DFT results

Mo(HBr)(NH2)Br2 adsorbed on Mo/N-terminated β-Mo2N(001) by rev-vdW-DF2 (remark: some starts fell apart, so it may be short-lived) => minimum Mo(ads)-Mo(surf) bond distance 2.42 angstrom, d_min(Br–Mo), adsorbate Br to surface Mo 2.65 angstrom, d_min(N–Mo), adsorbate N to surface Mo 2.11 angstrom, maximum Mo–Br bond distance in the adsorbate 2.66 angstrom, intra-adsorbate Br–H bond length 1.50 angstrom, intra-adsorbate Mo–N bond length 2.20 angstrom
MoH(cyclo[CCHCHCHCH])(CO)3 adsorbed on Mo(110) by rev-vdW-DF2 (remark: some starts fell apart, so it may be short-lived) => minimum Mo(ads)-Mo(surf) bond distance 2.55 angstrom, d_min(C–Mo), adsorbate C to surface Mo 2.17 angstrom, d_min(O–Mo), adsorbate O to surface Mo 2.08 angstrom, d_min(H–Mo), adsorbate H to surface Mo 1.91 angstrom, maximum Mo–C bond distance in the adsorbate 2.24 angstrom, longest C–C bond in the adsorbed species 1.48 angstrom